DFT results

| formula | case | functional | remark | result |
|---|---|---|---|---|
| O vacancy near the interface of amorphous SiO2 on rutile SnO2(101) | 1.9 Å into the rutile SnO2 from interface 1, total charge 0, reaction: the O vacancy + H2 → 2 H on its cations | HISS | one path at one site in one model; the H2 is bound to the site; not checked against measurements | initial-state energy relative to the isolated neutral site and gas-phase H₂ 1.34 eV; apparent reaction barrier measured from the isolated neutral site and gaseous H₂ 1.47 eV; EFS relative to neutral site + H₂(g) -0.25 eV |
| near-interface O vacancy in SiO₂/Ge(001) | 0.5 Å into the amorphous SiO2 from interface 1, total charge 0, reaction: Si-Ge + H2 → Si-H + H-Ge | HISS | one path at one site in one model; an end point may not be fully relaxed; may include a change elsewhere in the stack; the path dips below its start; the reactants have a lower arrangement; not checked against measurements | initial-state energy relative to the isolated neutral site and gas-phase H₂ 0.95 eV |
| missing O atom near the interface of SiO₂ with 4H-SiC(112̄0) | 1.2 Å into the amorphous SiO2 from interface 1, total charge 0, reaction: Si-Si + H2 → Si-H + H-Si | DFT (r2SCAN) | one path at one site in one model; not checked against measurements | initial-state energy relative to the isolated neutral site and gas-phase H₂ 0.00 eV; apparent reaction barrier measured from the isolated neutral site and gaseous H₂ 1.54 eV; EFS relative to neutral site + H₂(g) -0.68 eV |
| regular Ge-O bond near the GeO₂/Ge(001) interface | 1.4 Å into the amorphous GeO2 from interface 1, total charge 0, reaction: Ge-O + H2 → Ge-H + H-O | DFT (r2SCAN) | one path at one site in one model; may include a change elsewhere in the stack; not checked against measurements | initial-state energy relative to the isolated neutral site and gas-phase H₂ 0.11 eV; apparent reaction barrier measured from the isolated neutral site and gaseous H₂ 1.63 eV; EFS relative to neutral site + H₂(g) -0.07 eV |
| regular Si-O bond near the Si₄O₅N₂/Si(001) interface | 1.3 Å into the Si from interface 2, total charge 0, reaction: Si-O + H2 → Si-H + H-O | DFT (r2SCAN) | one path at one site in one model; not checked against measurements | initial-state energy relative to the isolated neutral site and gas-phase H₂ 1.04 eV; apparent reaction barrier measured from the isolated neutral site and gaseous H₂ 2.19 eV; EFS relative to neutral site + H₂(g) 1.10 eV |
| regular Al-O bond near the interface of Al₂O₃ on Si(001) | 1.8 Å into the amorphous Al2O3 from interface 1, the upper (001) face of Si against Al2O3, total charge 0, reaction: Al-O + H2 → Al-H + H-O | r2SCAN+rVV10 | one path at one site in one model; not checked against measurements | initial-state energy relative to the isolated neutral site and gas-phase H₂ 0.02 eV; apparent reaction barrier measured from the isolated neutral site and gaseous H₂ 1.46 eV; EFS relative to neutral site + H₂(g) 1.01 eV |
| normal Si–Si bond in the vicinity of the Si₀.₇₅Ge₀.₂₅(001)/SiO₂ interface (Si₀.₇₅Ge₀.₂₅ at the in-plane lattice constant of Si) | 1.5 Å into the Si0.75Ge0.25 from interface 1, total charge 0, reaction: Si-Si + H2 → Si-H + H-Si | r2SCAN+rVV10 | one path at one site in one model; not checked against measurements | initial-state energy relative to the isolated neutral site and gas-phase H₂ 1.15 eV; apparent reaction barrier measured from the isolated neutral site and gaseous H₂ 2.19 eV; EFS relative to neutral site + H₂(g) 0.73 eV |
| non-defective Si–O bond near the interface of HfO₂/SiO₂ on strained Si₀.₇₅Ge₀.₂₅(001) (lattice-matched to Si) | 1.7 Å into the amorphous SiO2 from interface 1, the upper (001) face of Si0.75Ge0.25 against SiO2, total charge 0, reaction: among the atoms of Si-O + H2, a step that breaks Hf-H and H-H and forms O-H and Si-H | HISS | one path at one site in one model; not checked against measurements | initial-state energy relative to the isolated neutral site and gas-phase H₂ -0.24 eV; EFS relative to neutral site + H₂(g) 1.77 eV |
| regular Ga-O bond near the interface of Al₂O₃-covered Al₀.₂₅Ga₀.₇₅N(0001) | 0.1 Å into the amorphous Al2O3 from interface 1, the Ga face, (0001), of Al0.25Ga0.75N against Al2O3, total charge 0, reaction: Ga-O + H2 → Ga-H + H-O | DFT (r2SCAN) | one path at one site in one model; not checked against measurements | initial-state energy relative to the isolated neutral site and gas-phase H₂ 1.75 eV; apparent reaction barrier measured from the isolated neutral site and gaseous H₂ 2.76 eV; EFS relative to neutral site + H₂(g) 2.30 eV |
| vacant O site near the boundary between non-crystalline La₂O₃ and non-crystalline SiO₂ | 5.9 Å into the amorphous SiO2 from interface 1, total charge 0, reaction: Si-Si + H2 → Si-H + H-Si | DFT (r2SCAN) | one path at one site in one model; not checked against measurements | initial-state energy relative to the isolated neutral site and gas-phase H₂ -0.06 eV; apparent reaction barrier measured from the isolated neutral site and gaseous H₂ 1.90 eV; EFS relative to neutral site + H₂(g) -0.72 eV |
| an O vacancy near the interface of HfO2 on Si(001) | 2.7 Å into the amorphous HfO2 from interface 1, the upper (001) face of Si against HfO2, total charge 0, reaction: the O vacancy + H2 → 2 H on its cations | hybrid DFT (HSE06) | one path at one site in one model; the start was held apart, and is no minimum; the H2 is bound to the site; not checked against measurements | initial-state energy relative to the isolated neutral site and gas-phase H₂ 0.65 eV |
| a regular Zn-O bond near the interface of amorphous Al2O3 on ZnO(11-20) | 0.1 Å into the ZnO from interface 1, total charge 0, reaction: Zn-O + H2 → Zn-H + H-O | DFT (r2SCAN) | one path at one site in one model; the reactants have a lower arrangement; not checked against measurements | initial-state energy relative to the isolated neutral site and gas-phase H₂ 2.29 eV |
| S vacancy near the interface of amorphous HfO₂ on single-layer MoS₂ | 1.5 Å into the monolayer MoS2 from interface 2, total charge 0, reaction: the S vacancy + H2 → 2 H on its cations | r2SCAN+rVV10 | one path at one site in one model; not checked against measurements | initial-state energy relative to the isolated neutral site and gas-phase H₂ -0.03 eV; EFS relative to neutral site + H₂(g) -0.27 eV |